- GaInAl2Te3Se (space group Immm), (010) surface plane, 5.8 Å thick layer: r²SCAN average nearest-neighbor distance ⟨dNN⟩ 2.790 Å, film thickness t from the outermost nuclear positions 3.564 Å, minimum atomic pair distance r_min 2.641 Å
- ZnMg2O3 (space group P-3m1), (11-20) surface plane, 9.0 Å thick layer: HSE06 calculated direct gap Eg,dir 2.946 eV
- CuAg2, (0001) surface slab, parent-cubic {111} orientation, with a thickness of about 13 Å: PBEsol electronic density of states near the Fermi level (within about 0.2 eV) 0.283 states/eV per atom
- ZrTi4N5 (space group R-3m): r²SCAN electronic density of states near the Fermi level (within about 0.4 eV) 0.379 states/eV per atom